Computed values

TaN (P-6m2), iridium diffusing by the vacancy mechanism, Ta-site substitutional–vacancy pair, vacancy also on the Ta site by optB86b-vdW on r2SCAN geometries (remark: not checked against measurements; activation energies built on it missed their lab check) -> activation energy for migration within the (001) plane 4.11 eV, upper bound on the barrier to 3D long-range migration, E_m 4.73 eV, peak energy of the highest impurity–vacancy exchange step, measured from the most strongly bound impurity–vacancy pair 3.57 eV
bare Ru(0001), band of the antisymmetric Ti-Cl stretch of Cl bonded to Ru and Ti (one mode per cell) at the reacting site after the step TiCl3* → TiCl2* + Cl* (earlier: TiCl4 dissociates at its bond to Cl), 1.0 nm² cell by PBEsol (remark: not checked against measurements; the product may have lower forms) -> out-of-plane IR intensity per cell 0.0 km/mol
AlV2C (P6_3/mmc), W_Al by r²SCAN (remark: not checked against measurements) -> solution energy of W relative to bulk W and bulk Al 1.35 eV
gas-phase reaction Hf(CH3)2Cp2 + Si(OH)3(Si(OH)3) → Hf(Si(OH)3)(CH3)2Cp + Si(OH)3(cyclo[CHCHCHCHCH]), second reactant: a molecular model of an oxygen vacancy, which is an Si-Si bond; surface modeled: silica by ωB97X-D3(BJ) (remark: the new group bends back onto the metal, which a surface may not allow) -> length of the newly formed Hf–Si bond in the first product 2.68 Å, first-product Mayer bond order for the newly created Hf–Si bond 0.78, partial atomic charge (Hirshfeld) on Hf in product 1 0.55 e
bilayer of a-Al2O3 on top of a-In3GaZn2O8, In atom (bonded to 5 O at 2.08 to 2.24 Å; 2.5 Å from the defect's centre; 7.0 Å into the amorphous In3GaZn2O8 from the other interface) at an O vacancy with added 2 H (charge +4; 6.8 Å into the amorphous In3GaZn2O8 from the interface) in a stack by HSE06 (remark: one small model of the interface; includes a wider rearrangement of the stack; an unsure alignment; the passivant doesn't stay bonded at the defect; the defect has rebonded away from its first site) -> ground-state IAO charge of In 1.19 e
gaseous HfF3Cl, name: chlorotrifluorohafnium by binary-encounter-Bethe (BEB) theory on G0W0 levels//ωB97X-D3(BJ) (remark: not checked against measurements) -> rate coefficient for ionization by electron impact (Maxwell–Boltzmann distribution, k_BT_e = 2 eV) 6.8e-17 m³/s, rate coefficient for ionization by electron impact (Maxwell–Boltzmann distribution, k_BT_e = 3 eV) 8.8e-16 m³/s, rate coefficient for ionization by electron impact (Maxwell–Boltzmann distribution, k_BT_e = 5 eV) 8.1e-15 m³/s, rate coefficient for ionization by electron impact (Maxwell–Boltzmann distribution, k_BT_e = 10 eV) 5.3e-14 m³/s
amorphous In-Ga-Zn oxide (In:Ga:Zn = 2:1:2), O atom (bonded to 2 In and 2 Zn; 3.55 Å from the defect) at an O vacancy with one H 2.1 Å away (charge -1; as H on metal; the missing O was bonded to 3 In and 1 Zn; the metals nearest to the vacant site are Zn at 1.7 Å, In at 1.7 Å, In at 2.1 Å, In at 2.6 Å and Zn at 3.6 Å) by r²SCAN (remark: such values missed their lab check; a learned potential made the glass; it may ionize in a larger cell; metals trap two of the electrons, and in HSE06 such forms are almost never as stable as charge +1) -> ¹⁷O quadrupolar coupling constant C_Q 1.45 MHz, quadrupole asymmetry parameter η 0.58
GaN(0001) with OH on three of every four top Ga atoms and H2O on the fourth, with adsorbed HCOOH, molecular adsorption, coverage 0.95 nm⁻² by r2SCAN+rVV10 (remark: the slab has an unscreened polarization field; the surface is metastable, as it has a lower form) -> shortest H···O hydrogen-bond distance in O-H···O, adsorbate as donor 1.50 Å, largest change in d(O–H) from the free to the adsorbed molecule 0.066 Å, largest change in d(C–O) from the free to the adsorbed molecule -0.046 Å, largest change in d(C–H) from the free to the adsorbed molecule 0.001 Å
a bilayer of GaSe-type GaInS2 (S-Ga-In-S from the bottom) on HfSe2 in AbC BaaB stacking, sites lettered from the bottom, anions in capitals, strained to a common lattice by rev-vdW-DF2 (remark: not checked against measurements; sensitive to the choice of valence shells) -> energy relative to AbC AccA stacking 10.42 meV per unit cell, van der Waals gap (distance between facing atomic planes) 3.119 Å
vapor-phase ligand metathesis of MoO2(C2H5)Cl with Zn(C2H5)2 giving MoO2(C2H5)2 and Zn(C2H5)Cl by PW6B95-D3(BJ)//ωB97X-D3(BJ) (remark: not checked against measurements) -> ΔH_r(T = 298 K) -28.0 kJ/mol
clean (111) surface of platinum, N atom (in C6H14NSi; bonded to 2 C and Si) of reacted SiH3(NiPr2) (split into C6H14NSi (on Pt) and 3 × H (on Pt)), adsorbed at a surface density of 0.94 × 10¹⁴ per cm² by PBEsol ΔSCF on r2SCAN+rVV10 geometries (remark: its lab check passed, but had no case like this; other products may be lower) -> N 1s binding energy (referenced to the Fermi level, calibrated to one measured line) 397.94 eV
zinc-blende GaSb (F-43m), Be_Ga–Va_Sb complex, ground-state structure at each charge state q by DD-r2SCAN (remark: one charge would lose its carrier to a band; not checked against measurements) -> trap level E_t − E_v (2+/0) -0.02 eV, dε(+2/0)/dP, referenced to the VBM -129 meV/GPa, pressure coefficient of E_C − ε(+2/0) 274 meV/GPa
Ti (P63/mmc), free-standing 2.32 nm thick (0001) film, 10 atomic layers, 300 K, current along [1-100] by RPBE on rescaled r2SCAN geometries (remark: not checked against measurements; functionals differ widely on its moments) -> width-normalised Sharvin conductance G_Sh/W 18.1 G₀/nm, Sharvin conductance per unit area 0.598 ×10¹⁵ S/m², (G_bal/A)/(G_bal/A)_bulk 0.994, conductivity ratio σ/σ_bulk assuming equal, constant relaxation times 0.847, majority-spin fraction of the ballistic conductance 51 %
Si-I, Pt_Si–S_Si complex, charge +1, spin 1/2, about C1 symmetry, nucleus: Si with 4 Si at 2.35 to 2.37 Å, 3.86 Å from the atom with the most spin, mean of 2 alike by r2SCAN on HSE06 geometries (remark: the isotropic part lacks core polarization) -> ²⁹Si isotropic hf coupling (A_xx + A_yy + A_zz)/3 -38.3 MHz, anisotropic ²⁹Si hyperfine constant b (A∥ = a + 2b) -4.62 MHz
beta-Si3N4, Pd_Si, charge +1, spin 1/2, about Cs symmetry, nucleus: Pd with 4 N at 1.83 to 1.98 Å, part of the defect and with the most spin by r2SCAN on HSE06 geometries -> ∫(ρ↑ − ρ↓) dV over the atom's Voronoi cell 0.345 electrons
orthorhombic YF3, Br_F, 4c site, 3 Y and 8 F neighbors at an average distance of 2.63 Å by G0W0@r2SCAN + r2SCAN relaxation energies (remark: the host's gap may be too narrow; not converged with the cell's size; not checked against measurements) -> trap level E_t − E_v (2+/+) 3.12 eV, trap level E_t − E_v (+/0) 3.58 eV